Crystal & Space group & Functional & Result \\
\hline
orthorhombic F1 S2 Sb1 Sr1 & Pnma & HSE06+D3 & calculated band gap 0.73 eV \\
tetragonal In2 Pb1 Te4 & P4/nbm & HSE06 & calculated least direct gap 1.17 eV \\